LDA run on bilayer of GaSe-type Ga2SSe (S-Ga-Ga-Se from the bottom) on ZrS2 midway between AbC AccA and AbC BaaB stacking, stacking sequence read from the bottom up, capital letters denote anions, lattice-matched by strain (remark: not checked against measurements) finished: energy relative to AbC AccA stacking = 21.88 meV per unit cell, interlayer distance between facing atomic planes = 3.018 Å, out-of-plane potential difference (top minus bottom, in vacuum) = 279.7 mV
optB86b-vdW run on antiparallel bilayer of GaSe-type AlS on HfS2 midway between AbC AccA and AbC BaaB stacking, stacking sequence read from the bottom up, capital letters denote anions, lattice-matched by strain (remark: not checked against measurements) finished: energy relative to AbC AccA stacking = 17.84 meV per unit cell, interlayer distance between facing atomic planes = 3.184 Å, out-of-plane potential difference (top minus bottom, in vacuum) = 54.3 mV
optB86b-vdW run on bilayer of GaSe-type Ga2SeTe (Te-Ga-Ga-Se from the bottom) on ZrSe2 midway between AbC AccA and AbC BaaB stacking, stacking sequence read from the bottom up, capital letters denote anions, lattice-matched by strain (remark: not checked against measurements; rough, as the gap is nearly or fully closed; sensitive to the choice of valence shells) finished: energy relative to AbC AccA stacking = 26.78 meV per unit cell, interlayer distance between facing atomic planes = 3.349 Å